First-principles data

## CuSn2 in Pnma
hybrid DFT (HSE06) results
calculated band gap: 0.00 eV